Computed values

With r2SCAN+rVV10, we obtain for an Al atom (bonded to 3 Cl, and to 2 Si and 2 Ti of the surface) of intact adsorbed AlCl3 on clean C54-TiSi<sub>2</sub>(001) (surface coverage 0.64 nm⁻²) (remark: the thin slab distorts; the surface is metastable, as it has a lower form; at best metastable, as a reacted form is lower; a bond of the surface opens) an Al-Cl bond length (min) of 2.29 Å, an Al-Cl bond length (max) of 2.33 Å, a minimum Al–Si bond distance to the substrate of 2.56 Å, an Al-Si bond length to surface (max) of 2.69 Å, a minimum Al–Ti bond distance to the substrate of 2.88 Å and an Al-Ti bond length to surface (max) of 3.03 Å.